1. Be1 Ge2 P4 Sn1 in I-4: r2SCAN+D3(BJ) density of electronic states g(E) within roughly 0.2 eV on either side of the Fermi level 0.468 states/eV per atom
2. Ba1 Ga2 Te4 in P4/nbm: DFT (PBEsol) bulk modulus 24 GPa